First-principles data

Calculations on CsGd(SeO<sub>4</sub>)<sub>2</sub> (space group P-3, #147) with r²SCAN with spin–orbit coupling yield an orbital magnetic moment of gadolinium with spins along c of 0.016 Bohr magnetons and a μ<sub>orb</sub> of Gd (spins ∥ a) of 0.016 Bohr magnetons.
Calculations on ScCo (space group Cmcm, #63) with r²SCAN with spin–orbit coupling yield a m<sub>orb</sub>(Sc) for M ∥ [1 −0.09 0] of -0.003 Bohr magnetons and a m<sub>orb</sub>(Co) for M ∥ [1 −0.09 0] of 0.051 Bohr magnetons.
Calculations on Ni3Ir2 (space group R-3m) with r²SCAN with spin–orbit coupling yield an orbital magnetic moment of iridium with spins along c of 0.014 Bohr magnetons and a μ<sub>orb</sub> of Ir (spins ∥ a) of 0.093 Bohr magnetons.
With r²SCAN with spin–orbit coupling, we obtain for Mn<sub>3</sub>FeN<sub>4</sub> (space group I-42m, #121) an orbital magnetic moment of iron with spins along c of 0.024 Bohr magnetons and a μ<sub>orb</sub> of Fe (spins ∥ a) of 0.025 Bohr magnetons.
With r²SCAN with spin–orbit coupling, we obtain for Ba<sub>4</sub>FeRuO<sub>8</sub> (space group Cmmm, #65) a m<sub>orb</sub>(Fe) for M ∥ [0.16 1 0] of 0.021 Bohr magnetons, a m<sub>orb</sub>(Ru) for M ∥ [0.16 1 0] of -0.006 Bohr magnetons, an orbital magnetic moment of iron with spins along c of 0.020 Bohr magnetons and an orbital magnetic moment of ruthenium with spins along c of -0.009 Bohr magnetons.
Calculations on VCr2Si6 (space group C222) with r²SCAN with spin–orbit coupling yield a m<sub>orb</sub>(Cr) for M ∥ b of 0.008 Bohr magnetons.
Calculations on La<sub>2</sub>Fe<sub>2</sub>Ni<sub>15</sub> (space group R-3m, #166) with r²SCAN with spin–orbit coupling yield an orbital magnetic moment of lanthanum with spins along c of -0.012 Bohr magnetons, an orbital magnetic moment of iron with spins along c of 0.049 Bohr magnetons, a μ<sub>orb</sub> of La (spins ∥ a) of -0.011 Bohr magnetons and a μ<sub>orb</sub> of Fe (spins ∥ a) of 0.054 Bohr magnetons.
Calculations on FePd<sub>5</sub>Cu<sub>4</sub> (space group P4/mmm, #123) with r²SCAN with spin–orbit coupling yield an orbital magnetic moment of iron with spins along c of 0.054 Bohr magnetons and a μ<sub>orb</sub> of Fe (spins ∥ a) of 0.043 Bohr magnetons.
With r²SCAN with spin–orbit coupling, we obtain for FeCuAl<sub>2</sub> (space group Fm-3m, #225) an orbital magnetic moment of iron with spins along c of 0.041 Bohr magnetons and a μ<sub>orb</sub> of Fe (spins ∥ a) of 0.041 Bohr magnetons.
Calculations on YZr<sub>4</sub>Co<sub>5</sub> (space group P4/mmm, #123) with r²SCAN with spin–orbit coupling yield an orbital magnetic moment of yttrium with spins along c of -0.008 Bohr magnetons and a μ<sub>orb</sub> of Y (spins ∥ a) of -0.008 Bohr magnetons.
With r²SCAN with spin–orbit coupling, we obtain for MnGaAlSe<sub>4</sub> (space group I-4, #82) a m<sub>orb</sub>(Mn) for M ∥ [0.09 0.54 1] of 0.013 Bohr magnetons and a m<sub>orb</sub>(Mn) for M ∥ [1 0.15 −0.05] of 0.011 Bohr magnetons.
Calculations on HfFeZn2 (space group Cmcm) with r²SCAN with spin–orbit coupling yield a m<sub>orb</sub>(Hf) for M ∥ b of -0.008 Bohr magnetons, a m<sub>orb</sub>(Fe) for M ∥ b of 0.065 Bohr magnetons and an orbital magnetic moment of hafnium with spins along c of -0.039 Bohr magnetons.
With r²SCAN with spin–orbit coupling, we obtain for Ni<sub>2</sub>RhPt (space group P4/mmm, #123) an orbital magnetic moment of rhodium with spins along c of 0.076 Bohr magnetons, an orbital magnetic moment of platinum with spins along c of 0.080 Bohr magnetons, a μ<sub>orb</sub> of Ni (spins ∥ a) of 0.041 Bohr magnetons and a μ<sub>orb</sub> of Rh (spins ∥ a) of 0.081 Bohr magnetons.
With r²SCAN with spin–orbit coupling, we obtain for CsRbMnBr<sub>4</sub> (space group P2<sub>1</sub>/m, #11) a m<sub>orb</sub>(Mn) for M ∥ [1 0 0.77] of 0.015 Bohr magnetons and a m<sub>orb</sub>(Mn) for M ∥ b of 0.014 Bohr magnetons.
With r²SCAN with spin–orbit coupling, we obtain for gadolinium metaborate (space group C2/c, #15) a m<sub>orb</sub>(Gd) for M ∥ [1 0 0.92] of 0.014 Bohr magnetons and an orbital magnetic moment of gadolinium with spins along c of 0.014 Bohr magnetons.
Calculations on Ba<sub>2</sub>TcO<sub>4</sub> (space group I4/mmm, #139) with r²SCAN with spin–orbit coupling yield an orbital magnetic moment of technetium with spins along c of -0.037 Bohr magnetons and a Tc orbital moment for magnetization along [1 −1 0] of -0.035 Bohr magnetons.
Calculations on Mn<sub>2</sub>Te<sub>2</sub>S (space group R-3m, #166) with r²SCAN with spin–orbit coupling yield an orbital magnetic moment of manganese with spins along c of 0.035 Bohr magnetons, an orbital magnetic moment of tellurium with spins along c of 0.040 Bohr magnetons, an orbital magnetic moment of sulfur with spins along c of 0.003 Bohr magnetons, a μ<sub>orb</sub> of Mn (spins ∥ a) of 0.036 Bohr magnetons, a μ<sub>orb</sub> of Te (spins ∥ a) of 0.052 Bohr magnetons and a μ<sub>orb</sub> of S (spins ∥ a) of 0.001 Bohr magnetons.
Calculations on YTiCo<sub>2</sub> (space group P4/mmm, #123) with r²SCAN with spin–orbit coupling yield an orbital magnetic moment of yttrium with spins along c of -0.009 Bohr magnetons and a μ<sub>orb</sub> of Y (spins ∥ a) of -0.008 Bohr magnetons.
With r²SCAN with spin–orbit coupling, we obtain for Sc<sub>2</sub>HfVO<sub>6</sub> (space group R3, #146) a m<sub>orb</sub>(V) for M ∥ [0.84 0.70 1] of -0.031 Bohr magnetons and a m<sub>orb</sub>(V) for M ∥ [−0.26 1 −0.02] of -0.028 Bohr magnetons.
Calculations on Rb2MnCl5 (space group I4mm) with r²SCAN with spin–orbit coupling yield an orbital magnetic moment of manganese with spins along c of -0.007 Bohr magnetons and a μ<sub>orb</sub> of Mn (spins ∥ a) of 0.006 Bohr magnetons.
Calculations on Sc<sub>4</sub>Fe<sub>2</sub>In<sub>5</sub> (space group P2/m, #10) with r²SCAN with spin–orbit coupling yield a m<sub>orb</sub>(Fe) for M ∥ [0.65 0 1] of 0.052 Bohr magnetons and a m<sub>orb</sub>(Fe) for M ∥ b of 0.050 Bohr magnetons.
With r²SCAN with spin–orbit coupling, we obtain for Sc4FeCu (space group P4/mmm) an orbital magnetic moment of iron with spins along c of 0.053 Bohr magnetons and a μ<sub>orb</sub> of Fe (spins ∥ a) of 0.057 Bohr magnetons.
With r²SCAN with spin–orbit coupling, we obtain for Ba<sub>2</sub>MnSe<sub>2</sub>F<sub>2</sub> (space group P-4m2, #115) an orbital magnetic moment of manganese with spins along c of 0.016 Bohr magnetons and a μ<sub>orb</sub> of Mn (spins ∥ a) of 0.014 Bohr magnetons.
Calculations on LiGdRhSb (space group F-43m, #216) with r²SCAN with spin–orbit coupling yield a Gd orbital moment for magnetization along [1 −1 1] of 0.002 Bohr magnetons and a Gd orbital moment for magnetization along [110] of 0.001 Bohr magnetons.